With DFT-r2SCAN, we obtain for Pd3Zn in I4/mmm, No. 139 a g(E_F) of 0.93 per eV per atom.
With DFT-r2SCAN, we obtain for Ti2FeNiPd2Al2 in P-4m2 a g(E_F) of 0.55 per eV per atom.
Calculations on NdMn2Si2 in I4/mmm, No. 139 with DFT-r2SCAN yield a g(E_F) of 0.63 per eV per atom.
Calculations on NiInHfTe3 in P2_1/m, No. 11 with r2SCAN+rVV10 yield a g(E_F) of 0.43 per eV per atom.
With DFT-r2SCAN, we obtain for Sc5GeS4 in I4/m a g(E_F) of 0.41 per eV per atom.
Calculations on CaRuIn4 in Cmcm, No. 63 with DFT-r2SCAN yield a g(E_F) of 0.64 per eV per atom.
Calculations on YPtGa4 in P-1, No. 2 with DFT-r2SCAN yield a g(E_F) of 0.26 per eV per atom.
Calculations on LaAgAu in Pmma, No. 51 with DFT-r2SCAN yield a g(E_F) of 0.76 per eV per atom.
Calculations on Sc8Ni2Al in C2/m, No. 12 with DFT-r2SCAN yield a g(E_F) of 0.81 per eV per atom.
Calculations on Bi2NiUO8 in Cmmm with r2SCAN+U yield a g(E_F) of 0.15 per eV per atom.
Calculations on CaMgAu2 in R-3m with DFT-r2SCAN yield a g(E_F) of 0.43 per eV per atom.
With DFT-r2SCAN, we obtain for Ni2SbTe in Pbcm, No. 57 a g(E_F) of 0.51 per eV per atom.
Calculations on SrMgAu5 in I-4m2 with DFT-r2SCAN yield a g(E_F) of 0.33 per eV per atom.
With DFT-r2SCAN, we obtain for Ca5CuGa4 in P4/mmm, No. 123 a g(E_F) of 0.47 per eV per atom.
Calculations on antiperovskite Ni3PdN with DFT-r2SCAN yield a g(E_F) of 1.20 per eV per atom.
With DFT-r2SCAN, we obtain for Ce2Ni21B6 in Fm-3m a g(E_F) of 0.75 per eV per atom.